CuAt (F-43m) | r2SCAN+rVV10 | bulk modulus B: 42 GPa
orthorhombic In2Fe5Ti6 (Cmmm, orthorhombic) | DFT (r2SCAN) (remark: the magnetic order is undecided) | magnetization M: 0.14 Bohr magnetons per atom
Th4CN3 (R-3m) | DFT (r2SCAN) | bulk modulus B: 177 GPa
B33 HfNi (Cmcm), (111) surface, no spin | DFT (r2SCAN) | specific surface energy: 1.97 J/m2
orthorhombic ordered Ga0.5Al1.5O3 (Pna21, orthorhombic), (110) surface plane | DFT (r2SCAN) | specific surface energy: 1.85 J/m2
cubic SnSr3NaSe3 (I-43m, cubic) | DFT (r2SCAN) | bulk modulus B: 36 GPa
Cu2CdGeTe2Se2 (C2), neutral Cd vacancy | r2SCAN+rVV10 | vacancy-induced Δμ_tot: 0.00 μ_B
triclinic TiGeF6 (P1, triclinic), (001) surface plane | DFT (r2SCAN) | specific surface energy: 0.03 J/m2